Task: estimate the r2SCAN-D4//ωB97X-D3(BJ) result for gaseous HfCp(NMe2)2 (name: (cyclopentadienyl)bis(dimethylamido)hafnium) (remark: not checked against measurements).
Answer: vertical ionisation energy (VIE) 5.53 eV and adiabatic ionization energy 5.27 eV

Task: estimate the PBE0-D3(BJ)//ωB97X-D3(BJ) result for gaseous TiF4(OMe2) (name: (dimethyl ether)tetrafluorotitanium) (remark: not checked against measurements).
Answer: vertical ionisation energy (VIE) 11.29 eV, adiabatic ionization energy (AIE) with the cation as a loose complex of fragments 9.92 eV, EA (vertical) 0.35 eV, adiabatic electron affinity 1.16 eV and anion vertical electron detachment energy (VEDE) 2.14 eV